Calculated properties

compound, symmetry, case, method, remark, result
clean RuAl(110) surface, -, "ordered monolayer of the alkyne C20H38 (R-C≡CH → RCC* + ½ H2, R = octadecyl), areal density 5.32 nm⁻², 2-molecule supercell", optB88-vdW on rev-vdW-DF2 geometries, not checked against measurements; r2SCAN+rVV10's magnetism here may be an artefact; noisy by about 0.05 eV, Φ_bare 4.91 eV
aqueous W-O scission with H₃PO₄ as the etching species (WO₂(OH)-OWO₂OH cluster for WO₃), -, "3 extra explicit H2O, [etchant] = 1 M, incoming ligand coordinates to the metal first", LC-ωPBE-D3(BJ)/SMD//B3LYP-D4, "this method missed its lab check; the metal has fewer neighbors than in many solids, so may react far more easily than its film; the metal may hold too few waters; ωB97M-V's barriers on metals are below measured ones; forms with a further bridge, which can be much lower, were left out", activation free energy at 25 °C (largest rise from the reactants or any earlier minimum) 50.9 kJ/mol; lg(k/s⁻¹) per bond from Eyring theory at 25 °C and c(etchant) = 1 mol/L 3.9
Si₂Cl₆ on Si-terminated Mo₃Si(110) with 3.0 preadsorbed N(CH₃)₂ per nm², -, 1.35 nm² of surface per periodic cell, rev-vdW-DF2, -, net atoms-in-molecules (AIM) charge of the adsorbate -0.01 e; ΔΦ_ads 0.05 eV; highest harmonic wavenumber of the adsorbate 592 1/cm
monoclinic HfO₂, -, "Sn on the Hf site neighboring Sn on the Hf site, lowest-energy structure taken separately for each charge", DD-r2SCAN, not checked against measurements, "defect relaxation volume in charge state -2 at EF = E_VBM 18.8 Å^3; relaxation volume for q = -2, EF at the CBM 16.3 Å^3; strain derivative of the defect formation energy, dE_f/dε, for biaxial tension in the (001) plane, q = -2, EF at the VBM -248 meV/%; formation energy change per unit tensile strain under [100] uniaxial stress, q = -2, EF at the valence band maximum -202 meV/%"
clean GaAs(110) surface, -, "etch step (*As)2(*AsBr)GaBr → the surface without it + GaBr(g) (GaBr leaving; once the site has reacted with 1 Br2), computational cell spanning 1.35 nm² in the surface plane", RPBE//r2SCAN+rVV10, not checked against measurements, ΔE_rxn (to separated products) 1.30 eV; desorption energy of the gas-phase product 0.46 eV
SiH3 adsorbed on Si-terminated MnP-type RhSi(011) (axes b < a < c) precovered with 4.4 CH2CHCH2 per nm², -, 1.58 nm² of surface per periodic cell, rev-vdW-DF2, -, net atoms-in-molecules (AIM) charge of the adsorbate 0.31 e; ΔΦ_ads -0.04 eV; highest harmonic wavenumber of the adsorbate 2148 1/cm
W, Pm-3n, "substitutional La impurity, most stable of the symmetry-inequivalent sites", PBEsol on r2SCAN geometries, not checked against measurements, solution energy of La relative to bulk La 4.42 eV
Cu_i point defect near the interface of a-HfO₂ on a-InGaZn₄O₇, -, "in a-InGaZn₄O₇, 1.7 Å from interface 2, nearest neighbours 4 O (q = +3) and 3 O + 2 Zn (q = +1)", TASK, one site in one model; shallow levels aren't counted; includes a wider rearrangement of the stack; the defect moves or rebonds away from this site; its depth differs with its charge, equilibrium trap charge state with EF at Ev of a-InGaZn₄O₇ 3 e; stable charge state at the CBM of amorphous InGaZn₄O₇ 1 e
H₂ adsorbate on the Al₃Sc(111) slab with mixed Al–Sc termination and a pre-existing adlayer of 4.3 N(CH₃)₂ units per nm², -, 1.16 nm² of surface per periodic cell, r2SCAN+rVV10//rev-vdW-DF2, the same calculation in rev-vdW-DF2 missed its lab check on clean surfaces; it binds differently on the clean surface, shift in adsorption energy vs. the clean surface (positive if weaker) -0.04 eV
A-La₂O₃, -, "Zr on the La site neighboring F on the O site, lowest-energy structure taken separately for each charge", HSE06, not checked against measurements, "formation enthalpy change ΔHf of the defect (q = +2, EF = E_VBM) at -1.5% hydrostatic volumetric strain -24 meV; formation enthalpy change ΔHf of the defect (q = +2, EF = E_VBM) at +1.5% hydrostatic volumetric strain 5 meV; strain-induced shift in formation energy under -2% in-plane biaxial strain on (001), q = +2, EF = E_VBM -98 meV; strain-induced shift in formation energy under +2% in-plane biaxial strain on (001), q = +2, EF = E_VBM 241 meV; change in defect formation energy at -1% strain under uniaxial stress along [100] for charge state +2, most favorable orientation, Fermi level at the VBM 29 meV; change in defect formation energy at +1% strain under uniaxial stress along [100] for charge state +2, most favorable orientation, Fermi level at the VBM 4 meV"
ordered Hf₀.₅Zr₀.₅O₂, Pc, "Si on the Hf site neighboring La on the Zr site, -1 charge state, polar o-phase, Hf and Zr ordered on alternate (001) planes", r²SCAN, -, net Bader charge of one oxygen atom located 3.2 Å from the centre of the defect -1.29 e; Bader charge of one O atom 3.3 Å from the defect center (3rd highest of 3 distinct values at that distance) -1.52 e; Bader charge of one O atom 3.3 Å from the defect center (2nd highest of 3 distinct values at that distance) -1.36 e; q_Bader(O) for one atom at 3.3 Å from the defect center (maximum over the 3 site types there) -1.29 e; net Bader charge of one oxygen atom located 3.4 Å from the centre of the defect -1.31 e; net Bader charge of one oxygen atom located 3.9 Å from the centre of the defect -1.33 e
Zr at the Σ13 (510)[001] symmetric tilt grain boundary in fcc Cu, -, "Cu substitutional site, 1.9 Å off the boundary plane, 1 solute/0.98 nm²", r²SCAN, this method missed its lab check, "solute segregation energy, referenced to a substitutional site in bulk Cu (negative values favour segregation) -0.48 eV"
gaseous Cr(CO)5(NH3), -, name: amminepentacarbonylchromium, binary-encounter-Bethe (BEB) theory on G0W0 levels//ωB97X-D3(BJ), not checked against measurements, "electron-impact ionization rate constant (Maxwellian EEDF, Te = 2 eV) 9.8e-16 m³/s; electron-impact ionization rate constant (Maxwellian EEDF, Te = 3 eV) 5.4e-15 m³/s; electron-impact ionization rate constant (Maxwellian EEDF, Te = 5 eV) 2.9e-14 m³/s; electron-impact ionization rate constant (Maxwellian EEDF, Te = 10 eV) 1.4e-13 m³/s"
"Cu(CH₃CH(CH₃)NC(CH₂)NCH(CH₃)CH₃)* → Cu* + CH₃CH(CH₃)NC(CH₂)NCH(CH₃)CH₃* at the Al/Cu-terminated η2-CuAl(001) surface, with axes labelled so that b < c < a", -, -, optB88-vdW//rev-vdW-DF2, the same calculation in rev-vdW-DF2 missed its lab check, transition-state energy relative to the adsorbed reactant 0.91 eV
Al₂MgO₄, Fd-3m, "spinel, (111)[1-10] shear, all other stress components relaxed", r²SCAN, -, τ_true at shear strain γ = 1.4% 1.10 GPa; τ_true at shear strain γ = 3.5% 2.72 GPa; τ_true at shear strain γ = 7% 5.25 GPa; τ_true at shear strain γ = 10.5% 7.46 GPa; τ_true at shear strain γ = 14% 9.25 GPa; τ_true at shear strain γ = 17.5% 10.6 GPa
bare (111)-oriented iridium surface, -, "ordered monolayer of the phosphonic acid C11H26NO3P (R-PO(OH)2 → RPO3H* + ½ H2, R = 11-aminoundecyl), areal density 3.93 nm⁻², 1-molecule supercell", BEEF-vdW on rev-vdW-DF2 geometries, not checked against measurements, Φ_bare 5.71 eV
"alpha-cristobalite SiO₂ (101) surface, single silanol coverage 4.9 /nm²", -, "reaction O-Zr(NEtMe)3* + O3 → O-Zr(NEtMe)2(NMeCHMe-OOOH)* (oxidant's insertion; following O-H* + Zr(NEtMe)4 → O-Zr(NEtMe)3* + HNEtMe; the grafted Zr is bonded to one O and one OH of the surface), cell cross-section 1.63 nm² parallel to the surface", rev-vdW-DF2//r2SCAN+rVV10, not checked against measurements, reaction energy relative to the separated reactants -2.14 eV
amorphous In-Ga mixed oxide with a molar In-to-Ga ratio of 1:2, -, "In atom (bonded to 6 O; to 5 O without the defect; 3.41 Å from the defect) at an O vacancy (charge 0; the missing O was bonded to 3 Ga; nearest metals Ga at 1.5 Å, Ga at 1.6 Å, Ga at 2.6 Å, In at 3.1 Å and Ga at 3.4 Å)", r²SCAN, "such values missed their lab check, which had only other elements; a learned potential made the glass", ¹¹⁵In nuclear quadrupole coupling constant (C_Q) -166 MHz; EFG tensor asymmetry 0.67
gaseous IrCl, -, name: iridium monochloride, binary-encounter-Bethe (BEB) theory on Hartree-Fock orbitals with an ωB97M-V threshold, not checked against measurements; its ionization threshold is unsure, "σ_ion (total, electron impact, 10 eV) 0.0788 Å²"
single C atom adsorbed on monolayer 1T-ZrS₂, -, -, rev-vdW-DF2, "the same calculation in r2SCAN+rVV10 missed its lab check on barriers; the adatom is metastable, as it's lower once it enters or rearranges the surface; it may sink or react before it hops", lowest hopping diffusion barrier 1.321 eV
In2O3 (Ia-3) with Pb on 1.56% of the In sites (4.8×10²⁰ cm⁻³), -, "periodic array of neutral dopants, site beside 6 O, at the undoped r2SCAN lattice, site symmetry 2, no spin-orbit coupling", LAK on r2SCAN geometries, "not checked against measurements; another form is close in energy, and other methods may prefer it", "ΔE of the lowest split CBM level (doped minus undoped) -0.156 eV; spectral weight (split conduction band edge, lowest level) 91 %; ΔE of the second-lowest split CBM level (doped minus undoped) 1.142 eV; spectral weight of the second-lowest level of the split conduction band edge 8 %"
GaP, F-43m, "P recoil, single 14.3 eV recoil event, 4 Ga nearest neighbours, 144-atom supercell at 0 K, initial velocity ~3° from [-1-1-1] and 3° from the vector to one of those neighbours, aimed to miss the Ga atom 2.4 Å ahead by 0.1 Å", r2SCAN molecular dynamics, the pseudopotentials are a few % off in the closest collision, distance of the primary knock-on atom (PKA) from its initial position at 39.36 fs 0.32 Å; distance of the primary knock-on atom (PKA) from its initial position at 59.81 fs 1.12 Å; distance of the primary knock-on atom (PKA) from its initial position at 89.65 fs 1.91 Å; distance of the primary knock-on atom (PKA) from its initial position at 131.03 fs 1.01 Å; distance of the primary knock-on atom (PKA) from its initial position at 193.48 fs 1.09 Å; distance of the primary knock-on atom (PKA) from its initial position at 293.54 fs 0.82 Å
bare diamond(100) with an (2×1) reconstruction of symmetric dimers, -, "Cl atom (bonded to C of the surface) of reacted BCl3 (split into BCl2 (on C) and Cl (on C)), surface coverage 0.99 nm⁻²", r2SCAN ΔSCF on r2SCAN+rVV10 geometries, "its lab check passed, but had no case like this; other products may be lower", binding energy Eb of the chlorine 2p3/2 level with respect to the vacuum level of the surface without adsorbates (calibrated to one measured line) 205.14 eV
reaction Rh(MeCp)(chd)* → Rh(cyclo[CH2CHCHCHCHCH])(MeCp)* + H* on Rh(100), -, "chd: 1,3-cyclohexadiene", optB88-vdW//rev-vdW-DF2, "the same calculation in rev-vdW-DF2 missed its lab check; a lower path, on which other bonds change too, may exist", TS energy vs. gas-phase reactant -0.83 eV